| crystal | system | functional | remark | result |
|---|---|---|---|---|
| Fd-3m YNi2(111) on P63/mmc AgCoO2(0001) | - | r2SCAN+rVV10 with HSE06 band edges | this method failed a lab check: a barrier's change between two metals on one substrate | n-type SBH 0.56 eV; p-type SBH 2.24 eV |
| GdSi/Si(001), with segregated W | - | r2SCAN with HSE06 band edges | this method failed its lab check; 4f levels left out | n-type SBH 0.43 eV; p-type SBH 0.69 eV |
| Fm-3m NbN(100) on R-3c CaCO3(21-34) | - | r2SCAN+rVV10 with HSE06 band edges | this method failed a lab check: a barrier's change between two metals on one substrate | n-type SBH 2.01 eV; p-type SBH 5.12 eV |
| ScRu/SiGe(001) | - | r2SCAN with HSE06 band edges | this method failed its lab check | n-type SBH 0.56 eV; p-type SBH 0.48 eV |
| Ni2In on GaP(001) | - | r2SCAN with HSE06 band edges | this method failed its lab check | n-type SBH 1.12 eV; p-type SBH 1.11 eV |
| Mg substituting for Ga at the As-terminated ErAs(001)/GaAs(001) interface | 2D concentration of 1.56×10¹⁴ atoms per cm² | HSE06 hybrid DFT | the Fermi level reaches a band edge; an idealized interface; the same calculation in r2SCAN failed its lab check on Si and Ge | electron injection barrier at the contact 1.35 eV; p-type Schottky barrier height 0.00 eV |
| Ti3AlC(110) on an AlInN2(100) [wurtzite (11-20)] substrate | - | r2SCAN+rVV10 with HSE06 band edges | this method failed a lab check: a barrier's change between two metals on one substrate | n-type SBH 0.27 eV; p-type SBH 2.24 eV |
| HfGa3/AlN(000-1) | - | r2SCAN with HSE06 band edges | this method failed its lab check | n-type SBH 2.26 eV; p-type SBH 3.35 eV |
| PtSi(011) on a tetragonal GeO2(100) substrate | - | r2SCAN+rVV10 with HSE06 band edges | this method failed a lab check: a barrier's change between two metals on one substrate | n-type SBH 0.31 eV; p-type SBH 3.44 eV |
| HfMo2/α-Ga2O3(11-20) | - | r2SCAN with HSE06 band edges | this method failed its lab check | n-type SBH -0.22 eV; p-type SBH 4.84 eV |
| R32 Ni3Se2(10-11) on F-43m VFeSb(110) | - | r2SCAN+rVV10 with HSE06 band edges | this method failed a lab check: a barrier's change between two metals on one substrate | n-type SBH 0.66 eV; p-type SBH 0.78 eV |
| Sb2Te(0001) on an YOF(0001) substrate | - | r2SCAN+rVV10 with HSE06 band edges | this method failed a lab check: a barrier's change between two metals on one substrate | n-type SBH 3.46 eV; p-type SBH 3.19 eV |
| PdAs2/InAlP2(001) | - | r2SCAN with HSE06 band edges | this method failed its lab check | n-type SBH 1.33 eV; p-type SBH 0.90 eV |
| HfSi2/InAlP2(001) | - | r2SCAN with HSE06 band edges | this method failed a lab check: a barrier's change between two contacts on one III–V crystal; this method failed a lab check: a barrier's change between two nitrides or other such compounds on Si or Ge | n-type SBH 1.15 eV; p-type SBH 1.08 eV |
| YIn/CdZnTe2(110) | - | r2SCAN with HSE06 band edges | this method failed its lab check | n-type SBH 0.11 eV; p-type SBH 1.37 eV |
| Pm-3m LaZn(110) on I-42d CaGeN2(110) | - | r2SCAN+rVV10 with HSE06 band edges | this method failed a lab check: a barrier's change between two metals on one substrate | n-type SBH 2.00 eV; p-type SBH 2.01 eV |